BaTiO<sub>3</sub> in its perovskite form, (110) film, 0% epitaxial strain, R3m structure
functional: LDA
remark: not checked against measurements
energy cost of straining the stress-free cell: -0.3 meV per formula unit
mean biaxial stress (negative if compressive): 0.1 GPa

silver at the Σ9 (221)[1-10] symmetric tilt grain boundary in fcc copper, on a Cu site at a distance of 1.6 Å from the grain boundary plane, 1 solute atom per 0.77 nm² of boundary
functional: r²SCAN
remark: this method missed its lab check
segregation energy relative to a substitutional site in bulk Cu (negative = favorable segregation): -0.21 eV

amorphous InGaZnO<sub>4</sub> quenched at 3 K/ps, Zn atom (bonded to 4 O; 2.81 Å from the defect) at interstitial H (charge -1; as a hydroxyl; nearest metals In at 2.5 Å, Zn at 2.6 Å, In at 2.6 Å, Ga at 2.8 Å and Zn at 2.8 Å)
functional: r²SCAN
remark: such values missed their lab check; a learned potential made the glass; it may ionize in a larger cell; metals trap two of the electrons, and in HSE06 such forms are almost never as stable as charge +1
C_Q(⁶⁷Zn): 16.1 MHz
quadrupole asymmetry parameter η: 0.77

amorphous Ta2O5 with 4.7 OH per nm², tetrakis(dimethylamido)hafnium adsorbed on a full inhibitor layer of butanethiol (bound by BuSH + OH* → C4H9S* + H2O; 3.1 per nm²), 1.27 nm² cell
functional: transition-state theory on optB88-vdW//r2SCAN+rVV10
remark: not checked against measurements; one patch of a glass that a learned potential made; the slab has a lower form; with estimated vibrations
Arrhenius desorption activation energy of the intact molecule at 250 °C: 1.40 eV
decadic logarithm of the molecular desorption rate constant in s⁻¹ at 150 °C: 7.1
decadic logarithm of the molecular desorption rate constant in s⁻¹ at 250 °C: 10.3
decadic logarithm of the molecular desorption rate constant in s⁻¹ at 350 °C: 12.4

CoSi (P213), Pd on Co's site
functional: r2SCAN + defect scattering theory
remark: not checked against measurements; only the initial slope, as a whole at.% may add far less; may not be converged with the cell's size
residual resistivity per atomic percent in the dilute limit: 63.4 μΩ cm per at.%

gas-phase reaction As(OEt)3 → As(OH)(OEt)2 + C2H4
functional: r2SCAN-D4//PBE0-D3(BJ)
remark: not checked against measurements
298 K reaction enthalpy: 60.0 kJ mol⁻¹

amorphous indium gallium zinc oxide with an atomic ratio of In:Ga:Zn = 5:1:3, H atom (neighbours Zn at 1.65 Å (which has 3 O), In at 1.84 Å (4 O); nearest O at 2.59 and 2.67 Å) at interstitial H (charge -1; as H on metal; nearest metals Zn at 1.7 Å, In at 1.8 Å, Zn at 2.6 Å, Zn at 3.1 Å and Ga at 3.2 Å)
functional: LAK on r2SCAN geometries
remark: such values missed their lab check, which had only other elements; a learned potential made the glass; usually not the lowest form at this charge
C_Q(²H): 0.066 MHz
quadrupole asymmetry parameter η: 0.48

reaction Ni(Me-amd)* + H* → Ni* + HMe-amd* on Si-terminated NiSi2(111), HMe-amd: N,N'-dimethylacetamidine, Me-amd: N,N'-dimethylacetamidinate
functional: RPBE//rev-vdW-DF2
remark: this method puts whole depositions too far uphill
reaction energy for separately adsorbed reactants and products: 0.70 eV

hexagonal Ru (P6<sub>3</sub>/mmc, No. 194), Hf_Ru at the (0001) I1 stacking fault
functional: RPBE on r2SCAN geometries
remark: not checked against measurements
ΔE<sub>seg</sub> (site adjacent to the fault plane, nearest position, negative = segregation favored): -0.362 eV

bare NiAl(110) surface, surface Al atom (bonded to 6 Ni and 2 Al, and to F of the adsorbate; 0.3 Å above the adsorbate-free surface's top heavy atom) beside reacted hexafluorobutadiene (split into 2 × F (on Al) and C4F4 (on Al and Ni)), surface coverage 1.08 nm⁻²
functional: r2SCAN ΔSCF on r2SCAN+rVV10 geometries
remark: its lab check passed, but had no case like this; other products may be lower
Al 2p3/2 BE shift from the substrate signal: 0.18 eV
initial-state contribution to the Al 2p3/2 core-level shift relative to the substrate peak: 0.04 eV
ΔBE_final(Al 2p3/2) vs. substrate peak: 0.14 eV

unsupported (100) nanosheet comprising 8 cationic layers of t-HfO<sub>2</sub> (P42/nmc), indexing cell 3.6 Å × 3.6 Å × 5.2 Å, O-to-NH substitution density of 3 per 37 Å² per side
functional: r2SCAN+rVV10
remark: not checked against measurements
bulk energy difference ΔE, parent phase minus monoclinic (P21/c) phase: 127.8 meV per cation

Ba-doped tetragonal (P42/nmc) Hf<sub>0.5</sub>Zr<sub>0.5</sub>O<sub>2</sub> with Ba on 3.12% of cation sites and compensating vacancies on 1.56% of O sites, Zr<sub>16</sub>Hf<sub>15</sub>BaO<sub>63</sub> SQS supercell, one configuration, matched to the polar phase's (001) plane at -1% biaxial strain, own lowest-energy orientation
functional: r2SCAN+rVV10
remark: not checked against measurements; the tetragonal cell is distorted, and is tetragonal only on average
shortest pseudocubic lattice parameter: 4.992 Å
intermediate pseudocubic lattice parameter: 5.152 Å
longest pseudocubic lattice parameter: 5.219 Å

gas-phase reaction [Ag(Me-amd)]2 → 2 Ag(Me-amd), Me-amd: N,N'-dimethylacetamidinato
functional: ωB97M-V//PBE0-D3(BJ)
remark: not checked against measurements; unsure, as CCSD(T) disagrees
ΔH<sub>diss</sub>(298 K): 284.9 kJ mol⁻¹
ΔG<sub>r</sub> at 298 K and 1 bar: 217 kJ mol⁻¹
ΔG<sub>r</sub> at 500 K and 1 bar: 170 kJ mol⁻¹
ΔG<sub>r</sub> at 700 K and 1 bar: 123 kJ mol⁻¹

the Σ19 (532)[-111] symmetric tilt grain boundary in bcc Ta
functional: LAK + Landauer transport
remark: the same calculation in r2SCAN missed its lab check; may depend on the cell's size
RA: 0.715 fΩ m²
mean electron reflectance: 54.0 %
area-normalized Landauer conductance: 0.7555 ×10¹⁵ S/m²

orthorhombic NbRh (Pmma, No. 51)
functional: r2SCAN+SOC
remark: not checked against measurements; the lattice has imaginary phonons at 295 K in one or more functionals
Sharvin conductance per unit area through the (111) plane: 1.02 ×10¹⁵ S/m²
average Sharvin conductance per unit area over all plane orientations: 0.913 ×10¹⁵ S/m²

diamond cubic Si (Fd-3m), Sb on Si's site next to interstitial N, charge +2, Cs symmetry, local vibrational mode: the 2nd highest of 2
functional: RPBE at r2SCAN's lattice
harmonic frequency calculated in the 64-atom host supercell with one k-point: 839 cm^-1